scalar-relativistic CCSD(T) gives an isolated neutral Sr–Cd atom pair (lowest-energy state found, zero impact parameter, as a function of c.m. collision energy) (remark: not checked against measurements) a distance of closest approach (at 3000 eV) of 0.4808 Å.

scalar-relativistic r²SCAN predicts that an isolated neutral Na–Xe atom pair (lowest-energy state found, zero impact parameter, as a function of c.m. collision energy) (remark: not checked against measurements) has a distance of closest approach (at 1 eV) of 2.447 Å, a distance of closest approach (at 3 eV) of 2.102 Å, a distance of closest approach (at 10 eV) of 1.726 Å, a distance of closest approach (at 30 eV) of 1.367 Å, a distance of closest approach (at 100 eV) of 1.019 Å and a distance of closest approach (at 300 eV) of 0.772 Å.

scalar-relativistic PBE0 gives an isolated neutral Ne–Hf atom pair (lowest-energy state found, zero impact parameter, as a function of c.m. collision energy) (remark: not checked against measurements; lacks spin-orbit coupling, which matters here) a distance of closest approach (at 1 eV) of 2.090 Å, a distance of closest approach (at 3 eV) of 1.764 Å, a distance of closest approach (at 10 eV) of 1.466 Å, a distance of closest approach (at 30 eV) of 1.213 Å, a distance of closest approach (at 100 eV) of 0.937 Å and a distance of closest approach (at 300 eV) of 0.713 Å.

scalar-relativistic CCSD(T) gives an isolated neutral P–Cr atom pair (lowest-energy state found, zero impact parameter, as a function of c.m. collision energy) (remark: not checked against measurements) a distance of closest approach (at 3000 eV) of 0.2986 Å.

scalar-relativistic r²SCAN gives an isolated neutral P–Hf atom pair (lowest-energy state found, zero impact parameter, as a function of c.m. collision energy) (remark: not checked against measurements) a distance of closest approach (at 1000 eV) of 0.567 Å and a distance of closest approach (at 3000 eV) of 0.3984 Å.

scalar-relativistic r²SCAN gives an isolated pair of neutral Ti and Tl atoms (lowest electronic state found, head-on collision, by centre-of-mass energy) (remark: not checked against measurements) a distance of closest approach (at 300 eV) of 0.885 Å, a distance of closest approach (at 1000 eV) of 0.649 Å and a distance of closest approach (at 3000 eV) of 0.4616 Å.

scalar-relativistic Hartree-Fock gives an isolated neutral K–Pd atom pair (lowest-energy state found, zero impact parameter, as a function of c.m. collision energy) (remark: not checked against measurements) a distance of closest approach (at 1000 eV) of 0.581 Å and a distance of closest approach (at 3000 eV) of 0.3957 Å.

scalar-relativistic ωB97M-V predicts that an isolated neutral V–Ag atom pair (lowest-energy state found, zero impact parameter, as a function of c.m. collision energy) (remark: not checked against measurements) has a distance of closest approach (at 1000 eV) of 0.601 Å and a distance of closest approach (at 3000 eV) of 0.417 Å.

scalar-relativistic MP2 gives an isolated neutral Fe–Zr atom pair (lowest-energy state found, zero impact parameter, as a function of c.m. collision energy) (remark: not checked against measurements) a distance of closest approach (at 100 eV) of 0.982 Å, a distance of closest approach (at 300 eV) of 0.793 Å, a distance of closest approach (at 1000 eV) of 0.590 Å and a distance of closest approach (at 3000 eV) of 0.4101 Å.

scalar-relativistic r²SCAN gives an isolated pair of neutral Ga and Bi atoms (lowest electronic state found, head-on collision, by centre-of-mass energy) (remark: not checked against measurements; lacks spin-orbit coupling, which matters here) a distance of closest approach (at 1 eV) of 2.015 Å, a distance of closest approach (at 3 eV) of 1.885 Å, a distance of closest approach (at 10 eV) of 1.667 Å, a distance of closest approach (at 30 eV) of 1.432 Å and a distance of closest approach (at 100 eV) of 1.163 Å.

scalar-relativistic CCSD(T) predicts that an isolated neutral Ru–Xe atom pair (lowest-energy state found, zero impact parameter, as a function of c.m. collision energy) (remark: not checked against measurements) has a distance of closest approach (at 3000 eV) of 0.518 Å.

scalar-relativistic LDA gives an isolated neutral Be–Kr atom pair (lowest-energy state found, zero impact parameter, as a function of c.m. collision energy) (remark: not checked against measurements) a distance of closest approach (at 1 eV) of 2.074 Å, a distance of closest approach (at 3 eV) of 1.690 Å, a distance of closest approach (at 10 eV) of 1.349 Å, a distance of closest approach (at 30 eV) of 1.072 Å, a distance of closest approach (at 100 eV) of 0.767 Å and a distance of closest approach (at 300 eV) of 0.530 Å.

scalar-relativistic MP2 gives an isolated neutral Ba–Bi atom pair (lowest-energy state found, zero impact parameter, as a function of c.m. collision energy) (remark: not checked against measurements; lacks spin-orbit coupling, which matters here) a distance of closest approach (at 1 eV) of 2.437 Å, a distance of closest approach (at 3 eV) of 2.276 Å, a distance of closest approach (at 10 eV) of 2.012 Å, a distance of closest approach (at 30 eV) of 1.710 Å and a distance of closest approach (at 100 eV) of 1.366 Å.

scalar-relativistic Hartree-Fock gives an isolated neutral P–Co atom pair (lowest-energy state found, zero impact parameter, as a function of c.m. collision energy) (remark: not checked against measurements) a distance of closest approach (at 1 eV) of 1.998 Å, a distance of closest approach (at 3 eV) of 1.771 Å, a distance of closest approach (at 10 eV) of 1.455 Å, a distance of closest approach (at 30 eV) of 1.161 Å, a distance of closest approach (at 100 eV) of 0.890 Å and a distance of closest approach (at 300 eV) of 0.684 Å.

scalar-relativistic MP2 predicts that an isolated neutral C–Ta atom pair (lowest-energy state found, zero impact parameter, as a function of c.m. collision energy) (remark: not checked against measurements) has a distance of closest approach (at 300 eV) of 0.636 Å, a distance of closest approach (at 1000 eV) of 0.4366 Å and a distance of closest approach (at 3000 eV) of 0.2902 Å.

scalar-relativistic ωB97M-V gives an isolated neutral Ti–Cr atom pair (lowest-energy state found, zero impact parameter, as a function of c.m. collision energy) (remark: not checked against measurements) a distance of closest approach (at 1 eV) of 1.614 Å, a distance of closest approach (at 3 eV) of 1.464 Å, a distance of closest approach (at 10 eV) of 1.288 Å, a distance of closest approach (at 30 eV) of 1.105 Å, a distance of closest approach (at 100 eV) of 0.882 Å and a distance of closest approach (at 300 eV) of 0.690 Å.

scalar-relativistic Hartree-Fock gives an isolated neutral Pd–Sn atom pair (lowest-energy state found, zero impact parameter, as a function of c.m. collision energy) (remark: not checked against measurements) a distance of closest approach (at 1000 eV) of 0.714 Å and a distance of closest approach (at 3000 eV) of 0.515 Å.

scalar-relativistic Hartree-Fock predicts that an isolated neutral Mg–Ti atom pair (lowest-energy state found, zero impact parameter, as a function of c.m. collision energy) (remark: not checked against measurements) has a distance of closest approach (at 3 eV) of 2.079 Å, a distance of closest approach (at 10 eV) of 1.560 Å, a distance of closest approach (at 30 eV) of 1.218 Å, a distance of closest approach (at 100 eV) of 0.914 Å, a distance of closest approach (at 300 eV) of 0.631 Å and a distance of closest approach (at 1000 eV) of 0.4202 Å.

scalar-relativistic MP2 predicts that an isolated neutral Cl–Ta atom pair (lowest-energy state found, zero impact parameter, as a function of c.m. collision energy) (remark: not checked against measurements) has a distance of closest approach (at 300 eV) of 0.820 Å, a distance of closest approach (at 1000 eV) of 0.585 Å and a distance of closest approach (at 3000 eV) of 0.4155 Å.

scalar-relativistic MP2 predicts that an isolated pair of neutral Zr and Xe atoms (lowest electronic state found, head-on collision, by centre-of-mass energy) (remark: not checked against measurements) has a distance of closest approach (at 1 eV) of 2.555 Å, a distance of closest approach (at 3 eV) of 2.257 Å, a distance of closest approach (at 10 eV) of 1.922 Å, a distance of closest approach (at 30 eV) of 1.615 Å, a distance of closest approach (at 100 eV) of 1.277 Å and a distance of closest approach (at 300 eV) of 0.978 Å.

scalar-relativistic LDA predicts that an isolated neutral V–Nb atom pair (lowest-energy state found, zero impact parameter, as a function of c.m. collision energy) (remark: not checked against measurements) has a distance of closest approach (at 1000 eV) of 0.579 Å and a distance of closest approach (at 3000 eV) of 0.3998 Å.

scalar-relativistic MP2 gives an isolated neutral Na–Mn atom pair (lowest-energy state found, zero impact parameter, as a function of c.m. collision energy) (remark: not checked against measurements; less sure, as one determinant describes the pair poorly) a distance of closest approach (at 3 eV) of 1.917 Å.

scalar-relativistic LDA predicts that an isolated neutral Se–Re atom pair (lowest-energy state found, zero impact parameter, as a function of c.m. collision energy) (remark: not checked against measurements) has a distance of closest approach (at 1000 eV) of 0.675 Å and a distance of closest approach (at 3000 eV) of 0.500 Å.

scalar-relativistic r²SCAN gives an isolated neutral B–Sr atom pair (lowest-energy state found, zero impact parameter, as a function of c.m. collision energy) (remark: not checked against measurements) a distance of closest approach (at 1000 eV) of 0.3718 Å and a distance of closest approach (at 3000 eV) of 0.2242 Å.

scalar-relativistic ωB97M-V predicts that an isolated neutral Na–Pt atom pair (lowest-energy state found, zero impact parameter, as a function of c.m. collision energy) (remark: not checked against measurements) has a distance of closest approach (at 300 eV) of 0.764 Å, a distance of closest approach (at 1000 eV) of 0.539 Å and a distance of closest approach (at 3000 eV) of 0.371 Å.

scalar-relativistic Hartree-Fock predicts that an isolated neutral O–Re atom pair (lowest-energy state found, zero impact parameter, as a function of c.m. collision energy) (remark: not checked against measurements; lacks spin-orbit coupling, which matters here) has a distance of closest approach (at 1 eV) of 1.457 Å, a distance of closest approach (at 3 eV) of 1.397 Å, a distance of closest approach (at 10 eV) of 1.251 Å, a distance of closest approach (at 30 eV) of 1.083 Å and a distance of closest approach (at 100 eV) of 0.871 Å.

scalar-relativistic ωB97M-V predicts that an isolated pair of neutral Al and Y atoms (lowest electronic state found, head-on collision, by centre-of-mass energy) (remark: not checked against measurements) has a distance of closest approach (at 1000 eV) of 0.507 Å and a distance of closest approach (at 3000 eV) of 0.3319 Å.

scalar-relativistic CCSD(T) predicts that an isolated neutral Nb–Ir atom pair (lowest-energy state found, zero impact parameter, as a function of c.m. collision energy) (remark: not checked against measurements) has a distance of closest approach (at 300 eV) of 0.948 Å, a distance of closest approach (at 1000 eV) of 0.719 Å and a distance of closest approach (at 3000 eV) of 0.527 Å.

scalar-relativistic CCSD(T) gives an isolated neutral Zr–Ag atom pair (lowest-energy state found, zero impact parameter, as a function of c.m. collision energy) (remark: not checked against measurements) a distance of closest approach (at 1 eV) of 2.071 Å, a distance of closest approach (at 3 eV) of 1.927 Å, a distance of closest approach (at 10 eV) of 1.686 Å, a distance of closest approach (at 30 eV) of 1.434 Å, a distance of closest approach (at 100 eV) of 1.155 Å and a distance of closest approach (at 300 eV) of 0.919 Å.

scalar-relativistic LDA predicts that an isolated pair of neutral Co and Re atoms (lowest electronic state found, head-on collision, by centre-of-mass energy) (remark: not checked against measurements) has a distance of closest approach (at 300 eV) of 0.846 Å, a distance of closest approach (at 1000 eV) of 0.643 Å and a distance of closest approach (at 3000 eV) of 0.4685 Å.

scalar-relativistic LDA gives an isolated neutral Ar–Co atom pair (lowest-energy state found, zero impact parameter, as a function of c.m. collision energy) (remark: not checked against measurements) a distance of closest approach (at 1000 eV) of 0.4873 Å and a distance of closest approach (at 3000 eV) of 0.3265 Å.

scalar-relativistic CCSD(T) gives an isolated neutral W–Bi atom pair (lowest-energy state found, zero impact parameter, as a function of c.m. collision energy) (remark: not checked against measurements; lacks spin-orbit coupling, which matters here) a distance of closest approach (at 1 eV) of 2.069 Å, a distance of closest approach (at 3 eV) of 1.986 Å, a distance of closest approach (at 10 eV) of 1.818 Å and a distance of closest approach (at 100 eV) of 1.304 Å.